Computed values

Within r2SCAN, C7 Ge1 Si7 Sn1 [P3m1] is found to have a DOS within ~0.4 eV of EF of 0.121 states/eV per atom.

Neutral oxygen at an interstitial site in N6 Ti1 Zr5 [P-3m1] (36-atom cell) was studied in LDA, where its DOS within ~0.4 eV of EF equals 0.316 states/eV per atom.